Simulation summary

formula, symmetry, case, functional, remark, result
homogeneous gas reaction GeCl4 + SiH3 → GeCl3 + SiH3Cl (abstraction route), -, -, transition-state theory with Eckart tunneling on r2SCAN-D4//ωB97X-D3(BJ), -, "log10 of the rate constant in cm³ molecule⁻¹ s⁻¹ (100 °C, high-pressure limit) -12.9; log10 of the rate constant in cm³ molecule⁻¹ s⁻¹ (200 °C, high-pressure limit) -12.8; log10 of the rate constant in cm³ molecule⁻¹ s⁻¹ (300 °C, high-pressure limit) -12.6; log10 of the rate constant in cm³ molecule⁻¹ s⁻¹ (400 °C, high-pressure limit) -12.5"
non-crystalline InGaZnO4, -, "Ga atom (with a share of the trapped electrons; neighbours O at 1.89, 1.92, 1.95 and 1.96 Å; nearest metal In at 2.62 Å; 1.95 Å from the defect) at an O vacancy (charge 0; the missing O was bonded to 2 In and 2 Ga; nearest metals In at 1.6 Å, Ga at 2.0 Å, Ga at 2.4 Å, In at 2.6 Å and Zn at 2.9 Å)", HSE06 ΔSCF on r2SCAN geometries, not checked against measurements; a learned potential made the glass, core-level Ga 2p binding-energy shift (relative to its element's mean in the defect-free film) -0.22 eV
isolated Al2O3(100) slab of 6 cation layers built from the θ phase (C2/m), -, "indexed on a 11.8 × 2.9 × 5.6 Å cell, 2×1 cell, with 2 × (O replaced by 2 F) on each face per 33 Å² cell", r2SCAN+rVV10, not checked against measurements, mean bond length of F bound to 1 cation (at the surface) 1.65 Å; mean Bader charge of F bound to 1 cation (at the surface) -0.84 e; mean bond length of F bound to 2 cations (at the surface) 1.82 Å; mean Bader charge of F bound to 2 cations (at the surface) -0.88 e; mean bond length of O bound to 3 cations (at the surface) 1.76 Å; mean Bader charge of O bound to 3 cations (at the surface) -1.64 e
zirconium vacancy on the aluminum/zirconium-terminated (100) face of L1_2-ordered Zr3Al, -, top atoms shifted to the lowest form found in the cut's own cell, RPBE, the same calculation in r2SCAN missed its lab check on pure metals' adatoms; uses lower magnetic states in which it wasn't relaxed, "migration barrier 1.85 eV; activation energy of diffusion, formation plus migration (stoichiometric crystal at 300 °C) 3.22 eV"
aqueous [InCl5(H2O)]²⁻, -, "octahedral, singlet", B3LYP-D4/C-PCM with no outer waters, -, O-H bond length of the most positive H 0.973 Å; zero-point energy 75.1 kJ/mol; coordination number of In 6
wurtzite GaN with Y on 16.7% of the cation sites, -, "(0001) film at -2% biaxial strain, one quasi-random Ga40Y8N48 cell", r2SCAN+rVV10, not checked against measurements, lattice constant a 3.219 Å; lattice constant c 5.331 Å
a-In–Ga–Zn–O with cation ratio In:Ga:Zn = 2:1:2, -, "Ga atom (bonded to 4 O; 2.69 Å from the defect) at interstitial H (charge -1; as a hydroxyl; nearest metals Zn at 2.5 Å, In at 2.7 Å, Ga at 2.7 Å, Ga at 2.9 Å and Ga at 3.0 Å)", HSE06 on r2SCAN geometries, "such values missed their lab check; a learned potential made the glass; it may ionize in a larger cell; metals trap two of the electrons, and in HSE06 such forms are almost never as stable as charge +1; includes a lasting rearrangement of the glass", quadrupole coupling C_Q of ⁷¹Ga -17.5 MHz
"loss of one I atom from adsorbed ZnI2 to the Mo(110) surface, leaving ZnI* and I*", -, -, optB88-vdW//rev-vdW-DF2, "the same calculation in rev-vdW-DF2 missed its lab check; a bond is so stretched that an adsorbate may be little more than its pieces; the barrier may be far too high, as the path may not begin at the reactant's lowest pose; the path may not begin at the reactant's pose; no saddle, as the path falls straight to the products", energy of the proposed path's top above the adsorbed reactant 0.70 eV
Si(110) surface with all other surface sites capped by H, -, "reaction SiH3Cl(g) → SiH3* + Cl* (dissociative adsorption) at two bonded surface atoms (bare Si and bare Si), 1.25 nm² cell", transition-state theory on HSE06-D3(BJ)//r2SCAN+rVV10 with a CCSD(T) cluster correction, r2SCAN+rVV10 missed its lab check on barriers, "log10 of the rate constant of crossing the barrier in s⁻¹ (from the adsorbed state, 800 °C) 10.8; log10 of the rate constant of crossing the barrier in s⁻¹ (from the adsorbed state, 1000 °C) 10.9"
gas-phase dissociation nBuOH → CH2CH2OH + C2H5, -, parent molecule: 1-butanol, PBE0-D3(BJ)//ωB97X-D3(BJ), not checked against measurements, bond dissociation energy at 0 K 3.59 eV
amorphous HfO2 with 6.7 OH per nm², -, "reaction Hf(NEtMe)4 → HfC12H32N4(H)* (in which the surface's O-H bond parts, with what it took from the surface in brackets; Hf(NEtMe)4 = tetrakis(ethylmethylamido)hafnium) at a full inhibitor layer of (dimethylamino)trimethylsilane (bound by SiMe3(NMe2) + H* → SiC3H9* + C2H7N; 2.5 per nm²), less one molecule per cell,, 1.19 nm² cell", optB88-vdW//r2SCAN+rVV10, not checked against measurements; one patch of a glass that a learned potential made, "transition-state energy (relative to the separated reactants) -0.78 eV; shift of the transition-state energy by the inhibitor (inhibited less uninhibited surface, each at its best site) 0.95 eV"
tetragonal (P42/nmc) ZrO2 with La on 6.25% of the cation sites and Mo on 3.12% of the cation sites, -, "stress-free, one quasi-random Zr29La2MoO64 cell", r2SCAN+rVV10, not checked against measurements, Hill bulk modulus 175 GPa; Hill shear modulus 57 GPa
amorphous In-Ga oxide (In:Ga = 1:1), -, "Ga atom (bonded to 5 O; 2.95 Å from the defect) at an O vacancy holding two H (charge 0; as two H on metals; the missing O was bonded to 1 In and 2 Ga; nearest metals Ga at 1.9 Å, Ga at 2.0 Å, In at 2.2 Å, In at 3.2 Å and Ga at 3.2 Å)", LAK on r2SCAN geometries, such values missed their lab check; a learned potential made the glass, quadrupole coupling C_Q of ⁷¹Ga -11.6 MHz
"Cu(110) slab, initially bare, with F surface coverage of 22.3 atoms per square nanometre", -, 0.72 nm² cell, r2SCAN+rVV10, "a rebuilt layer, which a real surface needn't reach", mean Bader charge before the modification (lifted surface Cu bonded to 4 F of the added atoms) 0.00 e; mean Bader charge after the modification (lifted surface Cu bonded to 4 F of the added atoms) 1.39 e
β-N4Si3, P6_3/m, "N-site vacancy, charge -2, spin 1/2, on the N site with 3 Si at a mean 1.74 Å, about Cs symmetry, nucleus: N with 3 Si at 1.71 to 1.82 Å, 3.79 Å from the atom with the most spin, mean of 2 alike", DD-PBE0 on HSE06 geometries, -, isotropic ¹⁴N hyperfine coupling a 37.8 MHz; axial ¹⁴N hyperfine coupling b (A∥ = a + 2b) 1.64 MHz; quadrupole coupling eQVzz/h of ¹⁴N -2.22 MHz; net spin on the atom (in its Voronoi cell) 0.053 electrons
8L MoS2 (AbA BcB CaC AbA BcB CaC AbA BcB stacking), -, "sites lettered from the bottom, anions in capitals", optB86b-vdW, not checked against measurements, spacing between the facing atomic planes of layers 7 and 8 (from the bottom) 3.036 Å
pristine NiSi(010) in the Pnma setting with b as the smallest lattice parameter, -, "surface Si atom (bonded to 4 Ni and Si, and to F of the adsorbate; 0.1 Å above the adsorbate-free surface's top heavy atom) beside reacted hexafluorobutadiene (split into C4F5 (on Ni and Si) and F (on Si)), coverage 0.89 per nm²", r2SCAN on r2SCAN+rVV10 geometries, "the thin slab distorts; the surface is metastable, as it has a lower form; other products may be lower", "Bader charge of Si (ground state) 1.25 e; Bader charge of Si (with the core hole, counting its charge) 0.58 e"
reaction Ru(CH3NC(CH3)NCH2)(Me-amd)(CO)2* → Ru(Me-amd)(CO)2* + CH3NC(CH3)NCH2* on Ru(10-15), -, "Me-amd: N,N'-dimethylacetamidinate", optB88-vdW//rev-vdW-DF2, this method puts whole depositions too far uphill, reaction energy (each species adsorbed separately) -1.42 eV
OH-terminated amorphous SiO2 (4.1 OH nm⁻²), -, "Si atom (in C7H8OSi; bonded to O and C, and to 2 O of the surface) of the adsorbed product of the step O-H* + O-SiPh(OMe)2* → (O)2SiPh(OMe)* + MeOH (earlier: SiPh(OMe)3 binds at O-H and loses OMe as MeOH), coverage 0.69 per nm²", HSE06 ΔSCF on r2SCAN+rVV10 geometries, "its lab check passed, but had no case like this; one small patch, and a learned potential made the glass; the surface is metastable, as it has a lower form; the product may have lower forms", "core-level Si 2p3/2 binding energy (from the vacuum level of the adsorbate-free surface, calibrated to one measured line) 108.14 eV; core-level Si 2p3/2 binding-energy shift (relative to the substrate's own line) -0.77 eV"
W_In near the a-HfO2/a-In3GaZn2O8 interface, -, 1.3 Å into the amorphous In3GaZn2O8 from interface 1, HSE06, one site in one model; one charge is only metastable; the glass itself may hold the carrier; includes a wider rearrangement of the stack; this method missed its lab check, transition level above valence band of amorphous In3GaZn2O8 (+3/+2) 2.49 eV; transition level above valence band of amorphous In3GaZn2O8 (+3/+1) 2.41 eV; transition level above valence band of amorphous In3GaZn2O8 (+2/+1) 2.33 eV; transition level above valence band of amorphous In3GaZn2O8 (+1/0) 2.70 eV
amorphous In-Zn oxide (In:Zn = 1:2), -, "O atom (neighbours Zn at 2.07 Å (which has 4 O), In at 2.09 Å (4 O), In at 2.13 Å (5 O), In at 2.64 Å (5 O); 2.39 Å from the defect) at an O vacancy (charge +1; the missing O was bonded to 2 In and 1 Zn; nearest metals Zn at 1.7 Å, In at 1.8 Å, In at 2.3 Å, In at 3.3 Å and Zn at 3.6 Å)", r²SCAN, a learned potential made the glass; this form is never the stable one in HSE06, net s spin on the atom (in its PAW sphere) 0.005 electrons; net p spin on the atom (in its PAW sphere) 0.047 electrons
bare W(110) surface, -, "HfI4 adsorbed on a full inhibitor layer of 3-hexyne (bound by hexyne → C6H9* + ½ H2; 3.4 per nm²), less one molecule per cell,, 1.48 nm² cell", r2SCAN+rVV10, -, shortest distance from the molecule's I to the surface's W 3.07 Å; height of the precursor's Hf above the undisturbed layer's top heavy atom 1.3 Å; net Bader charge of the adsorbed molecule -0.10 e
isolated neutral Sc–Ir diatomic system, -, "lowest electronic state found, positive if the Ir end is positive", scalar-relativistic r2SCAN, -, dipole moment (0.7 Å apart) -3.12 D; dipole moment (0.8 Å apart) -2.39 D; dipole moment (0.9 Å apart) -2.80 D; dipole moment (1 Å apart) -3.60 D; dipole moment (1.1 Å apart) -4.35 D; dipole moment (1.2 Å apart) -4.81 D
H3PO4-promoted Si–N hydrolysis of the silicon nitride model cluster Si(NHSiH3)3-NH2 in water, -, "3 further explicit waters, etchant at 1 mol/L, associative path", ωB97M-V/SMD//B3LYP-D4, this method missed its lab check, Gibbs energy of the product complex relative to the separated reactants (25 °C) -63.7 kJ/mol